Simulation summary

* amorphous InGaZnO4 (cooled at 270 K/ps), O atom (bonded to 2 In and 2 Ga; to 1 In and 2 Ga without the defect; 2.88 Å from the defect) at an O vacancy (charge 0; the missing O was bonded to 2 In and 1 Ga; nearest metals In at 1.0 Å, In at 2.2 Å, Ga at 2.9 Å, Ga at 3.4 Å and Zn at 3.7 Å): r2SCAN (remark: such values missed their lab check; a learned potential made the glass; the structure isn't a minimum in HSE06) electric quadrupole coupling constant C_Q of the O-17 nucleus 1.98 MHz, EFG asymmetry parameter η 0.80